Simulation summary

| crystal | case | theory | remark | E_seg at the most stable site vs. the same site type in bulk MoSi2 (negative if bound) [eV] |
|---|---|---|---|---|
| MoSi2 (C11b structure) with Mo replaced by Ta at the (112)[1-10] STGB | 1.22 solute atoms per nm² | RPBE | not checked against measurements | -0.68 |